CuAu2 [C2/m] | r²SCAN | resistivity times mean free path along worst axis 10.2 ×10⁻¹⁶ Ω m²